MgTiCu4 in P4/mmm, neutral Cu vacancy (14-fold site), 24-atom cell | PBEsol+SOC (remark: doubtful) | net spin magnetic moment per cell 2.106 μB
MnCoO4 in No. 12, substitutional Cr impurity at the Mn site (CrMn), 1/6 substitution | r2SCAN meta-GGA | net spin magnetic moment per cell 23 μB | maximum site-projected spin moment 2.679 μB
wurtzite-derived Mg2PN3, substitutional Mn impurity at the Mg site (MnMg), 1/16 substitution | r2SCAN+rVV10 | net spin magnetic moment per cell 5 μB | maximum site-projected spin moment 4.138 μB
SrBi2O4 in No. 12, substitutional Na impurity at the Bi site (NaBi) (site 2 of 2), 1/8 substitution | r2SCAN+rVV10 (remark: doubtful) | net spin magnetic moment per cell 2 μB
Rb2HfClBr5 in No. 107, substitutional Te impurity at the Br site (TeBr) (5-fold site), 1/20 substitution | HSE06 hybrid DFT | net spin magnetic moment per cell 1 μB | maximum site-projected spin moment 0.548 μB
wurtzite BeO in No. 186, substitutional P impurity at the O site (PO), 2.78% P substitution | r2SCAN meta-GGA | net spin magnetic moment per cell 1 μB | maximum site-projected spin moment 0.298 μB
Ba4Sr2O5N in C2, close pair | DFT (PBEsol) | net spin magnetic moment per cell 2 μB | maximum site-projected spin moment 0.874 μB
thortveitite (Sc2Si2O7), substitutional Zn impurity at the Si site (ZnSi), 1/8 substitution | r2SCAN meta-GGA | net spin magnetic moment per cell 2 μB | maximum site-projected spin moment 0.758 μB
CdAs2 in No. 98, substitutional Bi impurity at the Cd site (BiCd), 1/8 substitution | AM05 (remark: doubtful: the moment doesn't fit the electron count, so bands are partly filled on this k-mesh) | net spin magnetic moment per cell 0.588 μB | maximum site-projected spin moment 0.201 μB
pyrochlore La2Sn2O7, substitutional Ba impurity at the La site (BaLa), 1/8 substitution | DFT (PBEsol) (remark: doubtful: the moment doesn't fit the electron count, so bands are partly filled on this k-mesh) | net spin magnetic moment per cell 0.661 μB | maximum site-projected spin moment 0.054 μB
VNbO4 in No. 15, neutral vanadium monovacancy (v_{V}), calculated in a cell of 24 atoms | PBEsol+U | net spin magnetic moment per cell 3 μB | maximum site-projected spin moment 1.013 μB
K2LiBO3 in No. 5, neutral interstitial H atom (H_{i}), calculated in a cell of 28 atoms | optB86b-vdW | net spin magnetic moment per cell 1 μB | maximum site-projected spin moment 0.126 μB
La2HfO5 in No. 15, substitutional Cl impurity at the O site (ClO) (site 1 of 3), 2.5% Cl substitution | BLYP | net spin magnetic moment per cell 1 μB | maximum site-projected spin moment 0.144 μB
Pb4F7I in No. 63, neutral Pb monovacancy (VPb) (4-fold site), calculated in a cell of 24 atoms | SCAN+rVV10 (remark: doubtful: the moment doesn't fit the electron count, so bands are partly filled on this k-mesh) | net spin magnetic moment per cell 1.212 μB | maximum site-projected spin moment 0.362 μB
delafossite YCuO2 in No. 166, substitutional Hf impurity at the Cu site (HfCu), 1/7 substitution | r2SCAN+rVV10 | net spin magnetic moment per cell 1 μB | maximum site-projected spin moment 0.168 μB
SiO2 in P6322, Re substituting for Si, 1 in 12 | DFT-LDA | net spin magnetic moment per cell 1 μB | maximum site-projected spin moment 0.705 μB